Relaxed structures from a DFT study of Si3H8 adsorbed on Si-terminated C54-TiSi2(111) precovered with 15.4 F per nm²

They can include metastable forms and reference structures, such as a clean host or a free molecule. Learned potentials proposed many of the starting structures, and made any amorphous part.

A slab (F21H8Si51Ti24), relaxed in rev-vdW-DF2 with the first 30 atoms held:
104
Lattice="11.8869 0 0 -3.2621 11.4608 0 0 0 25" pbc="T T F"
Si 0.07 2.651 6
Si 6.014 2.651 6
Si 2.945 6.471 6
Si 8.889 6.471 6
Si -0.123 10.292 6
Si 5.82 10.292 6
Si 3.042 1.896 6.934
Si 8.986 1.896 6.934
Si -0.026 5.716 6.934
Si 5.917 5.716 6.934
Si 2.849 9.536 6.934
Si 8.792 9.536 6.934
Ti 5.072 0.384 7.256
Ti 11.016 0.384 7.256
Ti 2.004 4.204 7.256
Ti 7.947 4.204 7.256
Ti -1.065 8.024 7.256
Ti 4.879 8.024 7.256
Ti -0.968 3.448 8.19
Ti 4.975 3.448 8.19
Ti 1.907 7.269 8.19
Ti 7.85 7.269 8.19
Ti -1.162 11.089 8.19
Ti 4.782 11.089 8.19
Si 1.062 1.936 8.512
Si 7.005 1.936 8.512
Si 3.937 5.757 8.512
Si 9.88 5.757 8.512
Si 0.868 9.577 8.512
Si 6.812 9.577 8.512
Si 4.027 1.211 9.405
Si 9.948 1.17 9.424
Si 0.948 5.028 9.403
Si 6.877 5.001 9.43
Si -2.113 8.827 9.433
Si 3.818 8.83 9.41
Si 2.893 3.446 9.669
Si 8.825 3.461 9.663
Si -0.155 7.249 9.7
Si 5.759 7.281 9.679
Si 2.694 11.09 9.667
Si 8.664 11.088 9.715
Si 2.855 6.498 10.642
Si 0.077 2.677 10.739
Si 5.905 2.673 10.739
Si 8.798 6.458 10.761
Si -0.153 10.278 10.751
Si 5.729 10.303 10.773
Ti 7.925 1.15 10.914
Ti 2.048 1.141 11.017
Ti -1.046 4.968 10.959
Ti 4.859 4.998 10.951
Ti 1.845 8.794 10.954
Ti 7.743 8.791 10.967
Si 9.853 2.681 11.845
Ti 4.916 0.359 11.891
Ti 1.895 4.274 11.892
Ti -1.214 7.946 11.934
Ti 4.658 7.964 11.93
Ti 10.876 0.342 11.972
Ti 7.786 4.112 11.961
Si -2.182 10.33 11.987
Si 3.916 2.756 12.141
Si 6.794 6.533 12.116
Si 0.902 6.574 12.087
Si 3.741 10.404 12.166
Si 1.421 1.665 13.375
Si 10.326 5.368 13.382
Si 7.149 9.199 13.385
F 3.609 7.239 13.598
F -1.828 7.041 13.743
F 6.839 10.844 13.715
F -0.155 1.296 13.835
F 1.269 3.307 13.773
F 6.67 3.407 13.802
F 8.826 4.785 13.848
Si 3.058 5.639 13.796
F 6.982 6.436 13.755
F 5.633 8.66 13.83
F 4.006 10.553 13.785
F 5.721 1.075 13.929
F 0.831 10.539 13.851
Si 5.221 2.652 14.057
F 4.5 5.081 14.364
F 2.223 1.17 14.693
H 9.112 1.864 14.689
F -0.725 4.997 14.695
F 8.018 8.866 14.686
F 2.241 5.796 15.167
Si 0.853 9.947 15.343
F 2.029 8.918 15.439
F -0.524 9.221 15.538
F 4.931 2.765 15.608
H -2.86 10.874 16.033
Si 8.932 1.888 16.178
F 1.045 11.12 16.359
H -0.016 3.049 16.539
H 8.049 3.049 16.502
H 8.223 0.629 16.564
Si 11.01 2.061 17.26
Si -3.063 11.444 17.394
H 1.534 0.117 18.053
H 7.988 10.494 18.187
H 10.774 2.572 18.647

A slab (F21H8Si51Ti24), relaxed in rev-vdW-DF2 with the first 30 atoms held:
104
Lattice="11.8869 0 0 -3.2621 11.4608 0 0 0 25" pbc="T T F"
Si 0.07 2.651 6
Si 6.014 2.651 6
Si 2.945 6.471 6
Si 8.889 6.471 6
Si -0.123 10.292 6
Si 5.82 10.292 6
Si 3.042 1.896 6.934
Si 8.986 1.896 6.934
Si -0.026 5.716 6.934
Si 5.917 5.716 6.934
Si 2.849 9.536 6.934
Si 8.792 9.536 6.934
Ti 5.072 0.384 7.256
Ti 11.016 0.384 7.256
Ti 2.004 4.204 7.256
Ti 7.947 4.204 7.256
Ti -1.065 8.024 7.256
Ti 4.879 8.024 7.256
Ti -0.968 3.448 8.19
Ti 4.975 3.448 8.19
Ti 1.907 7.269 8.19
Ti 7.85 7.269 8.19
Ti -1.162 11.089 8.19
Ti 4.782 11.089 8.19
Si 1.062 1.936 8.512
Si 7.005 1.936 8.512
Si 3.937 5.757 8.512
Si 9.88 5.757 8.512
Si 0.868 9.577 8.512
Si 6.812 9.577 8.512
Si 4.004 1.187 9.426
Si 9.936 1.2 9.399
Si 6.832 4.88 9.364
Si 0.936 5.049 9.43
Si -2.116 8.856 9.391
Si 3.718 8.916 9.365
Si 5.618 7.44 9.527
Si 2.892 3.424 9.658
Si 8.841 3.46 9.704
Si -0.151 7.312 9.726
Si 2.717 11.131 9.715
Si 8.63 11.108 9.671
Si -0.04 2.692 10.586
Si 2.874 6.533 10.627
Si 9.08 6.572 10.658
Si 5.797 10.277 10.735
Si 5.88 2.565 10.761
Si -0.162 10.357 10.769
Ti 7.946 1.107 10.979
Ti 1.974 1.204 10.983
Ti 7.862 8.817 11.004
Ti 4.876 4.912 11.063
Ti -1.001 4.984 11.127
Ti 1.825 8.837 11.06
Si 6.885 6.489 11.204
Ti 1.793 4.174 11.84
Ti 10.866 0.374 11.898
Ti 7.767 4.157 11.933
Ti 4.962 0.345 11.958
Si 9.874 2.629 11.989
Ti 4.916 7.865 11.98
Ti -1.206 8.03 12.015
Si -2.158 10.459 12.082
Si 3.799 2.647 12.227
Si 3.826 10.264 12.166
Si 0.94 6.568 12.251
H 5.832 4.174 12.497
Si 3.334 5.729 12.96
Si 0.675 1.909 13.243
F 7.869 8.623 13.318
Si 7.587 1.512 13.447
F -1.414 4.978 13.358
Si 5.857 5.613 13.444
H 7.424 5.571 13.366
H 5.907 7.277 13.464
Si 1.216 9.344 13.49
F 0.768 3.585 13.554
F -2.003 7.131 13.636
F 6.849 10.846 13.619
F 3.555 7.256 13.699
Si 6.346 9.22 13.656
F -2.205 10.511 13.724
F 0.917 11 13.749
F 5.999 1.216 13.846
F 7.517 3.189 13.823
F -0.356 8.914 13.809
F 4.013 10.348 13.847
F 4.003 2.808 13.863
F 0.645 6.544 13.925
F 1.171 1.487 14.707
F 8.379 1.113 14.779
Si -1.584 5.867 14.847
F 1.899 8.981 14.881
F 8.769 5.521 15.176
F 6.225 9.05 15.238
F -0.765 4.702 15.593
H 3.709 5.122 15.646
Si 5.204 5.244 15.715
F -1.172 7.054 15.835
H 5.674 2.158 16.302
H 5.534 6.576 16.309
H 7.654 3.534 16.803
Si 6.173 3.436 16.87
H 5.695 3.601 18.274

A slab (F21H8Si51Ti24), relaxed in rev-vdW-DF2 with the first 30 atoms held:
104
Lattice="11.8869 0 0 -3.2621 11.4608 0 0 0 25" pbc="T T F"
Si 0.07 2.651 6
Si 6.014 2.651 6
Si 2.945 6.471 6
Si 8.889 6.471 6
Si -0.123 10.292 6
Si 5.82 10.292 6
Si 3.042 1.896 6.934
Si 8.986 1.896 6.934
Si -0.026 5.716 6.934
Si 5.917 5.716 6.934
Si 2.849 9.536 6.934
Si 8.792 9.536 6.934
Ti 5.072 0.384 7.256
Ti 11.016 0.384 7.256
Ti 2.004 4.204 7.256
Ti 7.947 4.204 7.256
Ti -1.065 8.024 7.256
Ti 4.879 8.024 7.256
Ti -0.968 3.448 8.19
Ti 4.975 3.448 8.19
Ti 1.907 7.269 8.19
Ti 7.85 7.269 8.19
Ti -1.162 11.089 8.19
Ti 4.782 11.089 8.19
Si 1.062 1.936 8.512
Si 7.005 1.936 8.512
Si 3.937 5.757 8.512
Si 9.88 5.757 8.512
Si 0.868 9.577 8.512
Si 6.812 9.577 8.512
Si 4.017 1.192 9.402
Si 9.944 1.161 9.411
Si 0.949 5.033 9.404
Si 6.859 5.014 9.418
Si -2.131 8.832 9.415
Si 3.787 8.828 9.416
Si 2.909 3.43 9.646
Si 8.789 3.475 9.636
Si -0.191 7.286 9.686
Si 5.751 7.303 9.69
Si 2.679 11.09 9.661
Si 8.672 11.091 9.713
Si 2.876 6.498 10.646
Si 0.093 2.67 10.722
Si 5.889 2.67 10.728
Si -0.135 10.299 10.735
Si 8.812 6.456 10.765
Si 5.82 10.338 10.767
Ti 7.914 1.159 10.885
Ti -1.085 4.918 10.928
Ti 4.86 4.978 10.944
Ti 2.073 1.146 10.991
Ti 7.777 8.778 10.975
Ti 1.854 8.791 11.096
Si 9.822 2.651 11.733
Ti 1.909 4.21 11.823
Ti 4.95 0.389 11.906
Si 0.792 6.423 11.913
Ti 10.948 0.39 11.987
Ti 7.762 4.11 11.952
Ti 4.678 7.939 11.974
Ti -1.231 7.95 12.013
Si -2.186 10.371 11.962
Si 6.813 6.534 12.095
Si 3.833 10.428 12.064
Si 3.922 2.77 12.214
F 1.739 8.874 13.253
Si 10.289 5.196 13.354
Si 7.212 9.201 13.397
Si 1.233 2.539 13.503
F 3.727 6.972 13.539
F -0.218 1.69 13.747
F 6.993 6.406 13.733
F -1.936 6.81 13.734
F 3.982 10.479 13.698
F 6.971 10.862 13.743
F 0.994 11.027 13.733
F 6.116 1.243 13.816
F 6.533 3.679 13.844
F 8.795 4.59 13.83
Si 2.799 5.526 13.849
F 5.681 8.681 13.837
F -0.461 8.742 13.955
Si 5.287 2.634 14.087
H 9.04 1.77 14.604
Si 0.817 9.592 14.583
F 2.031 1.869 14.734
F -0.754 4.766 14.65
F 8.071 8.823 14.69
F 3.959 4.851 14.773
F 1.816 6.152 14.958
F 4.992 2.572 15.636
F 1.917 9.023 15.569
F -0.095 10.307 15.694
H -2.744 11.114 15.7
Si 8.792 1.676 16.083
H 8.137 0.359 16.342
H 7.829 2.767 16.427
H -0.319 3.054 16.739
Si -3.059 11.392 17.129
Si 10.803 1.883 17.275
H 8.047 10.246 17.683
H 1.474 0.084 17.895
H 10.465 2.169 18.704

A slab (F21H8Si51Ti24), relaxed in rev-vdW-DF2 with the first 30 atoms held:
104
Lattice="11.8869 0 0 -3.2621 11.4608 0 0 0 25" pbc="T T F"
Si 0.07 2.651 6
Si 6.014 2.651 6
Si 2.945 6.471 6
Si 8.889 6.471 6
Si -0.123 10.292 6
Si 5.82 10.292 6
Si 3.042 1.896 6.934
Si 8.986 1.896 6.934
Si -0.026 5.716 6.934
Si 5.917 5.716 6.934
Si 2.849 9.536 6.934
Si 8.792 9.536 6.934
Ti 5.072 0.384 7.256
Ti 11.016 0.384 7.256
Ti 2.004 4.204 7.256
Ti 7.947 4.204 7.256
Ti -1.065 8.024 7.256
Ti 4.879 8.024 7.256
Ti -0.968 3.448 8.19
Ti 4.975 3.448 8.19
Ti 1.907 7.269 8.19
Ti 7.85 7.269 8.19
Ti -1.162 11.089 8.19
Ti 4.782 11.089 8.19
Si 1.062 1.936 8.512
Si 7.005 1.936 8.512
Si 3.937 5.757 8.512
Si 9.88 5.757 8.512
Si 0.868 9.577 8.512
Si 6.812 9.577 8.512
Si 9.921 1.143 9.399
Si 4.01 1.191 9.417
Si 0.95 5.042 9.421
Si 6.812 5.002 9.367
Si -2.113 8.854 9.397
Si 3.757 8.883 9.378
Si 8.741 3.537 9.613
Si 5.673 7.36 9.564
Si 2.893 3.444 9.659
Si -0.155 7.3 9.707
Si 2.695 11.099 9.689
Si 8.632 11.115 9.694
Si 5.882 2.577 10.734
Si 0.035 2.676 10.67
Si 2.867 6.534 10.66
Si 9.052 6.561 10.664
Si 5.778 10.245 10.737
Si -0.181 10.347 10.745
Ti 7.9 1.057 10.947
Ti 2.022 1.204 11.011
Ti 4.862 4.933 10.983
Ti 1.812 8.843 11.027
Ti 7.858 8.832 11.009
Ti -0.972 4.987 11.077
Si 6.919 6.514 11.449
Si 9.743 2.656 11.623
Ti 4.946 0.327 11.937
Ti 10.777 0.347 11.94
Ti 1.829 4.195 11.871
Ti 7.722 4.202 11.946
Ti 4.879 7.855 11.982
Ti -1.199 8.037 11.97
Si 3.796 10.241 12.129
Si -2.159 10.505 12.094
Si 3.877 2.687 12.166
Si 0.963 6.603 12.223
H 5.81 4.172 12.4
Si 3.445 5.653 13.04
F -1.086 4.878 13.225
Si 7.505 1.398 13.414
Si 1.274 1.727 13.398
Si 5.875 5.6 13.399
F 7.878 8.598 13.373
H 5.819 7.342 13.507
Si 1.157 9.326 13.452
H 8.661 4.672 13.594
F 3.501 7.265 13.641
F 6.777 10.784 13.615
F -0.358 1.411 13.723
F 7.265 3.045 13.749
F 1.119 3.402 13.697
F -1.956 7.015 13.684
Si 6.33 9.147 13.673
F -2.25 10.499 13.748
F 0.778 10.968 13.677
F 4.186 2.836 13.795
F -0.407 8.844 13.805
F 4.06 10.266 13.811
F 5.953 0.99 13.864
F 0.846 6.601 13.889
Si 9.618 5.534 14.365
F 8.372 1.103 14.73
F 1.955 1.329 14.784
F 1.857 9.04 14.854
F 8.4 6.137 15.272
F 6.196 9.023 15.259
F -1.363 5.029 15.569
H 3.815 5.07 15.747
Si 5.304 5.258 15.703
H 5.824 2.19 16.325
H 5.616 6.61 16.251
H 7.86 3.549 16.575
Si 6.391 3.482 16.794
H 6.076 3.69 18.238

A slab (F21H8Si51Ti24), relaxed in rev-vdW-DF2 with the first 30 atoms held:
104
Lattice="11.8869 0 0 -3.2621 11.4608 0 0 0 25" pbc="T T F"
Si 0.07 2.651 6
Si 6.014 2.651 6
Si 2.945 6.471 6
Si 8.889 6.471 6
Si -0.123 10.292 6
Si 5.82 10.292 6
Si 3.042 1.896 6.934
Si 8.986 1.896 6.934
Si -0.026 5.716 6.934
Si 5.917 5.716 6.934
Si 2.849 9.536 6.934
Si 8.792 9.536 6.934
Ti 5.072 0.384 7.256
Ti 11.016 0.384 7.256
Ti 2.004 4.204 7.256
Ti 7.947 4.204 7.256
Ti -1.065 8.024 7.256
Ti 4.879 8.024 7.256
Ti -0.968 3.448 8.19
Ti 4.975 3.448 8.19
Ti 1.907 7.269 8.19
Ti 7.85 7.269 8.19
Ti -1.162 11.089 8.19
Ti 4.782 11.089 8.19
Si 1.062 1.936 8.512
Si 7.005 1.936 8.512
Si 3.937 5.757 8.512
Si 9.88 5.757 8.512
Si 0.868 9.577 8.512
Si 6.812 9.577 8.512
Si 4.024 1.207 9.404
Si 9.91 1.191 9.412
Si 0.965 4.994 9.41
Si 6.85 5.047 9.39
Si -2.126 8.848 9.413
Si 3.816 8.86 9.411
Si -0.21 7.288 9.647
Si 5.752 7.314 9.646
Si 2.941 3.442 9.722
Si 8.783 3.498 9.663
Si 2.699 11.111 9.683
Si 8.612 11.11 9.683
Si 0.075 2.696 10.669
Si 5.975 2.701 10.693
Si 2.942 6.503 10.689
Si 8.856 6.489 10.692
Si -0.192 10.287 10.755
Si 5.745 10.304 10.806
Ti 2.015 1.139 10.921
Ti 7.959 1.153 11.046
Ti -1.05 4.972 10.951
Ti 4.874 4.984 10.993
Ti 1.825 8.775 10.987
Ti 7.776 8.781 10.974
Si 0.837 6.528 11.765
Ti 4.892 0.414 11.902
Si 9.947 2.755 11.885
Ti 1.879 4.174 11.938
Si 6.836 6.544 11.918
Ti 4.741 7.957 11.944
Ti 10.855 0.378 11.952
Ti 7.823 4.182 12.028
Ti -1.249 7.943 11.966
Si 3.995 2.744 12.129
Si 3.66 10.323 12.112
Si -2.222 10.367 12.055
Si 1.976 1.687 13.292
F 10.531 1.962 13.338
F 8.037 1.237 13.38
Si -1.459 5.251 13.42
Si 4.166 5.448 13.391
F 7.276 5.895 13.425
Si 1.228 9.166 13.411
Si 7.296 9.161 13.414
Si 6.412 1.62 13.613
F 6.787 3.276 13.646
F 1.115 3.065 13.72
F 9.911 6.834 13.701
F 3.939 7.092 13.716
F -2.126 10.532 13.709
F 1.037 10.82 13.739
F 2.553 5.107 13.767
F -0.353 8.723 13.785
F 5.751 8.677 13.809
F 3.883 10.326 13.753
F 7.067 10.819 13.759
F 9.139 4.416 14.049
F -0.397 5.114 14.61
F 2.472 1.26 14.747
F 4.868 4.985 14.746
F 8.052 8.669 14.729
F 1.92 8.652 14.75
F 6.202 1.358 15.169
H 2.029 6.195 16.254
H 4.043 3.022 16.441
H 0.355 2.89 16.473
H -0.131 6.422 17.335
Si 1.224 5.805 17.449
Si 1.125 3.467 17.62
H 3.3 1.099 17.725
Si 3.301 2.59 17.662
H 1.9 6.355 18.663
H 0.411 3.09 18.88
H 4.021 3.124 18.857

A slab (F21Si48Ti24), relaxed in rev-vdW-DF2 with the first 30 atoms held:
93
Lattice="11.8869 0 0 -3.2621 11.4608 0 0 0 25" pbc="T T F"
Si 0.07 2.651 6
Si 6.014 2.651 6
Si 2.945 6.471 6
Si 8.889 6.471 6
Si -0.123 10.292 6
Si 5.82 10.292 6
Si 3.042 1.896 6.934
Si 8.986 1.896 6.934
Si -0.026 5.716 6.934
Si 5.917 5.716 6.934
Si 2.849 9.536 6.934
Si 8.792 9.536 6.934
Ti 5.072 0.384 7.256
Ti 11.016 0.384 7.256
Ti 2.004 4.204 7.256
Ti 7.947 4.204 7.256
Ti -1.065 8.024 7.256
Ti 4.879 8.024 7.256
Ti -0.968 3.448 8.19
Ti 4.975 3.448 8.19
Ti 1.907 7.269 8.19
Ti 7.85 7.269 8.19
Ti -1.162 11.089 8.19
Ti 4.782 11.089 8.19
Si 1.062 1.936 8.512
Si 7.005 1.936 8.512
Si 3.937 5.757 8.512
Si 9.88 5.757 8.512
Si 0.868 9.577 8.512
Si 6.812 9.577 8.512
Si 4.022 1.207 9.403
Si 9.91 1.19 9.412
Si 0.964 4.993 9.409
Si 6.851 5.048 9.389
Si -2.127 8.85 9.413
Si 3.816 8.86 9.41
Si -0.212 7.289 9.644
Si 5.752 7.315 9.648
Si 2.94 3.442 9.721
Si 8.782 3.498 9.663
Si 2.698 11.111 9.682
Si 8.614 11.112 9.684
Si 0.075 2.695 10.67
Si 5.976 2.702 10.691
Si 2.945 6.505 10.69
Si 8.856 6.488 10.692
Si -0.192 10.287 10.755
Si 5.746 10.305 10.806
Ti 2.018 1.141 10.926
Ti 7.958 1.154 11.045
Ti -1.049 4.971 10.951
Ti 4.875 4.984 10.992
Ti 1.825 8.775 10.983
Ti 7.778 8.783 10.975
Si 0.836 6.529 11.756
Ti 4.892 0.413 11.899
Si 9.946 2.755 11.883
Ti 1.878 4.174 11.937
Si 6.837 6.545 11.918
Ti 4.742 7.957 11.948
Ti 10.857 0.379 11.952
Ti 7.824 4.183 12.027
Ti -1.251 7.944 11.965
Si 3.994 2.746 12.122
Si 3.66 10.323 12.108
Si -2.22 10.37 12.059
Si 1.99 1.697 13.303
F 10.529 1.962 13.337
F 8.033 1.237 13.387
Si -1.455 5.25 13.425
Si 4.164 5.435 13.391
F 7.269 5.9 13.429
Si 1.23 9.159 13.406
Si 7.3 9.165 13.414
Si 6.408 1.624 13.608
F 6.785 3.28 13.641
F 1.112 3.067 13.722
F 9.912 6.834 13.697
F 3.965 7.08 13.727
F 3.879 10.323 13.75
F -2.119 10.544 13.713
F 1.047 10.813 13.74
F 2.542 5.123 13.761
F -0.354 8.724 13.78
F 5.755 8.684 13.81
F 7.071 10.822 13.761
F 9.133 4.417 14.041
F -0.406 5.115 14.624
F 4.842 4.939 14.748
F 1.919 8.628 14.741
F 8.057 8.673 14.727
F 2.515 1.306 14.758
F 6.181 1.37 15.164
